DFT results

Crystal  Space group  Case  Method  Remark  Result
U$_3$RuRh$_2$Sn$_3$  No. 174  (0001) plane strained biaxially by +0.5%  optB88-vdW  -  density of states within about 0.2 eV of the Fermi level 1.602 states/eV per atom; spin polarisation near the Fermi level 83.84 %; largest spin moment on one atom 1.876 μB
TiSn2PtS8  Cm  -  r2SCAN+rVV10  -  formation energy -0.8 eV/atom
Ge$_2$AlTaO$_6$  No. 146  -  r2SCAN+rVV10  -  calculated band gap 2.5 eV
Fe$_{10}$MnCo  No. 2  -  PBEsol  -  density of states within about 0.4 eV of the Fermi level 0.998 states/eV per atom; spin polarisation near the Fermi level 30.43 %; largest spin moment on one atom 2.276 μB
CdBH$_5$  No. 15  (001) plane strained biaxially by -1.5%  PBEsol  -  hole mass (harmonic mean over directions) 0.765 m_e; energy relative to the unstrained cell 0.962 meV/atom; mean in-plane stress, positive in tension -0.626 GPa
Li6PO5Br  F-43m  -  r2SCAN  doubtful  hole mass (harmonic mean over directions) 2.702 m_e
MgSiAsP  No. 5  C2 ordering  PBEsol  -  volume 22 Å³/atom
SiS2-type BeI$_2$  -  -  LDA  -  calculated smallest direct gap 4.195 eV